Computed values

## thermal ALD of NiAl on Al/Ni-terminated NiAl(110) from Ni(Me-amd)2, then AlCl3, then H2, doses: 10 Pa for 2 s then 100 Pa for 10 s then 100 Pa for 10 s, with 5 s purges, Me-amd: N,N'-dimethylacetamidinate
a mean-field microkinetic model on r2SCAN+rVV10//rev-vdW-DF2 (worse than guessing on published processes) results
remark: this model missed its lab check; growth from the precursor alone may be false; the precursor already loosens a ligand as it lands; the model has no sink for the precursor's carbon, so any that stays limits growth; self-limited growth, off the film's composition, with solid AlN favoured
net GPC (Al, 300 °C): 1.4 atoms/nm²
net GPC (Ni, 300 °C): 3.1 atoms/nm²

## pristine W(110), reaction Hf(OtBu)4 → C16H35HfO4* + H* (by C-H scission; Hf(OtBu)4 = tetrakis(tert-butoxo)hafnium) at a full inhibitor layer of 3-hexyne (bound by hexyne → C6H9* + ½ H2; 3.4 per nm²), 1.48 nm² slab cell, gas phase at 10 Pa
transition-state theory on optB88-vdW//r2SCAN+rVV10 results
remark: not checked against measurements; with estimated vibrations
activation energy for reaction out of the adsorbed state from the Arrhenius equation at 250 °C: 2.64 eV
log k (base 10, k in s⁻¹) for the surface reaction from the adsorbed state at 250 °C: -15.7
lg(k_rev/s⁻¹), T = 250 °C: 9.0
log10 of the reaction probability at 250 °C: -26.7

## gas-phase dissociation SiMe(NC4H8)⁻ → SiMe⁻ + NC4H8, ligand: pyrrolidino
ωB97M-V//ωB97X-D3(BJ) results
remark: not checked against measurements; more diffuse functions might bind the anion more; the ion is at best metastable
energy change on dissociation at 0 K: 3.10 eV

## a-Si₃N₄ with 4.3 NH₂/nm² and 4.3 NH/nm², reaction Ru(PhEt)(Et-chd) → Ru(PhEt)* + Et-chd (Ru(PhEt)(Et-chd) = (1-ethyl-1,4-cyclohexadiene)(ethylbenzene)ruthenium), A = 1.16 nm² per cell
rev-vdW-DF2//r2SCAN+rVV10 results
remark: r2SCAN+rVV10 missed its lab check on barriers; a lower path may exist; an approximate top, which may be no true saddle; crowded by its periodic images; its edge-sharing tetrahedra may be unusually reactive; one patch of a glass that a learned potential made; the slab has a lower form
E_a from the adsorbed state: 2.38 eV